Calculated properties

When Mo6RhPb (space group Pm-3) is calculated with r2SCAN, the density of states N(E) averaged over approximately E_F ± 0.4 eV is 0.814 states/eV per atom and the enthalpy of mixing ΔH_mix from the Pm-3n end members Mo3Rh and Mo3Pb is 19.75 meV/atom. We ran PBEsol+SOC on a germanium atom occupying a vanadium lattice site in Mg3V2O8 (space group Cmce) (1-in-4 replacement) and found that its net spin magnetization integrated over the cell is 1 μB, its maximum local spin moment is 0.263 μB and its maximum on-site orbital magnetic moment (absolute value) is 0.003 μB.